Cu2CdSnTeSe3 (Cm), mobile electrons; r²SCAN with spin–orbit coupling (remark: The undoped crystal's own electrons and holes change the coefficient by 10 μV/K or more up to 10¹⁸ per cm³ at 300 K, up to 10¹⁹ at 600 K and up to 10¹⁹ at 900 K, and the second set's often at heavier doping and lower temperature too. Those values hang on the gap, and on giving electrons and holes the same relaxation time. r2SCAN usually makes a gap too narrow. HSE06 gives these bands a gap of 0.53 eV); peak τ-scaled power factor σS²/τ at 300 K 2.5 ×10¹⁰ W/(m K² s); peak τ-scaled power factor σS²/τ at 600 K 8.8 ×10¹⁰ W/(m K² s); peak τ-scaled power factor σS²/τ at 900 K 17 ×10¹⁰ W/(m K² s)
ordered Hf0.25Zr0.75S2 (R-3m), mobile electrons; HSE06 with spin–orbit coupling; thermoelectric power at 600 K and a carrier density of 1e+18 cm⁻³ -634 μV K⁻¹; thermoelectric power at 600 K and a carrier density of 1e+19 cm⁻³ -437 μV K⁻¹; thermoelectric power at 600 K and a carrier density of 1e+20 cm⁻³ -246 μV K⁻¹; thermoelectric power at 600 K and a carrier density of 1e+21 cm⁻³ -90 μV K⁻¹
YPd2Ga (Pnma); r2SCAN; Y a-axis RMS displacement at 298 K 0.089 Å; r.m.s. amplitude of vibration of yttrium parallel to the b axis at 298 K 0.115 Å; root-mean-square displacement of yttrium along the c axis at 298 K 0.085 Å; Pd a-axis RMS displacement at 298 K 0.097 Å; r.m.s. amplitude of vibration of palladium parallel to the b axis at 298 K 0.080 Å; root-mean-square displacement of palladium along the c axis at 298 K 0.107 Å
cubic tin telluride, mobile electrons; r²SCAN with spin–orbit coupling (remark: The undoped crystal's own electrons and holes change the coefficient by 10 μV/K or more up to 10¹⁸ per cm³ at 300 K, up to 10¹⁹ at 600 K and up to 10²⁰ at 900 K, and the second set's often at heavier doping and lower temperature too. Those values, of which some even have their sign reversed, hang on the gap, and on giving electrons and holes the same relaxation time. r2SCAN usually makes a gap too narrow. HSE06 gives these bands a gap of 0.06 eV); thermoelectric power at 300 K and a carrier density of 1e+18 cm⁻³ -181 μV K⁻¹; thermoelectric power at 300 K and a carrier density of 1e+19 cm⁻³ -299 μV K⁻¹; thermoelectric power at 300 K and a carrier density of 1e+20 cm⁻³ -129 μV K⁻¹; thermoelectric power at 300 K and a carrier density of 1e+21 cm⁻³ -62 μV K⁻¹
Mg2C3 (C2/m), electrons; HSE06 with spin–orbit coupling; thermoelectric power at 300 K and a carrier density of 1e+18 cm⁻³ -419 μV K⁻¹; thermoelectric power at 300 K and a carrier density of 1e+19 cm⁻³ -234 μV K⁻¹; thermoelectric power at 300 K and a carrier density of 1e+20 cm⁻³ -119 μV K⁻¹; thermoelectric power at 300 K and a carrier density of 1e+21 cm⁻³ -40 μV K⁻¹
Y3RhIn5 (P-62m); r2SCAN; phonon energy at which the cumulative resistivity at 77 K reaches 50% of its total 12 meV
La3B2N4 (Immm); r2SCAN; dω_max/dP 4.5 cm-1/GPa; γ_i of the highest-frequency mode 0.60; lowest Grüneisen parameter among modes from 50 cm-1 upward 0.29; elastic bulk modulus 142 GPa
Ba2SrSnO (Imma), valence-band holes; HSE06 with spin–orbit coupling; maximum PF/τ at 600 K with a Seebeck coefficient of at least 100 μV/K in magnitude 8.3 ×10¹⁰ W/(m K² s); maximum PF/τ at 900 K with a Seebeck coefficient of at least 100 μV/K in magnitude 15 ×10¹⁰ W/(m K² s)